Within PBE, the (0 0 1) face of nickel hydride (NiH) (#225) (7.4 Å film) is found to have a slab thickness d between the centres of the outermost atoms of 5.933 angstrom and a minimum interatomic distance of 1.788 angstrom.
Within PBEsol, K (1 1 0) (#229) (7.4 Å film) is found to have a slab thickness d between the centres of the outermost atoms of 3.596 angstrom.